Q: What does SevenNet-l3i5 (machine-learned potential) give for NiAg2Cu5 in R3m?
A: The formation energy per atom is 0.13 eV per atom.

Task: estimate the hybrid DFT (HSE06) result for W4TaZr in P63mc, no. 186.
Answer: formation energy per atom -0.03 eV per atom

Q: What does DFT (PBEsol) give for ordered InTa0.25Nb0.75O4 in C2, no. 5?
A: The formation energy per atom is -2.34 eV per atom.

Task: estimate the DFT (PBEsol) result for Ti5SiCN3 in Imm2, no. 44.
Answer: formation energy per atom -1.22 eV per atom

Q: What does hybrid DFT (HSE06) give for SnZnAgNaS4 in I-4, no. 82?
A: The formation energy per atom is -0.68 eV per atom.

Q: What does r2SCAN+SOC give for CaPtGa in P-6m2 (remark: doubtful: it includes the strain energy of another functional's geometry)?
A: The formation energy per atom is -0.89 eV per atom.

Q: What does DFT (PBEsol) give for Al2InSb3 in Cc, no. 9?
A: The formation energy per atom is -0.10 eV per atom.

Q: What does DFT (r2SCAN) give for SnTiMg2Cu4S2Te6 in Cm, no. 8?
A: The formation energy per atom is -0.55 eV per atom.

Q: What does PET-OMat-S (machine-learned potential) give for IrBa in Pnma, no. 62?
A: The formation energy per atom is -0.21 eV per atom.

Q: What does DFT (PBEsol) give for Sn2CdBeAs4 in I-42m, no. 121?
A: The formation energy per atom is -0.12 eV per atom.

Q: What does hybrid DFT (HSE06) give for Cs2MnBr6 in Fm-3m?
A: The formation energy per atom is -1.35 eV per atom.

Q: What does DFT (PBEsol) give for ordered MgMnTe0.5Se1.5 in Fmm2, no. 42 (remark: not the ground state)?
A: The formation energy per atom is -0.62 eV per atom.

Q: What does hybrid DFT (HSE06) give for Bi3Zn2Ba4Sb in Cm, no. 8?
A: The formation energy per atom is -0.90 eV per atom.

Task: estimate the DFT (PBEsol) result for Ag8Ga2Sb in C2/m.
Answer: formation energy per atom -0.01 eV per atom

Task: estimate the PET-MAD-S 1.6+D3(BJ) (machine-learned potential) result for InK2CsF4 in Cm, no. 8.
Answer: formation energy per atom -2.67 eV per atom

Q: What does rev-vdW-DF2 give for Cr3TeSe8 in P-3m1, no. 164?
A: The formation energy per atom is -0.31 eV per atom.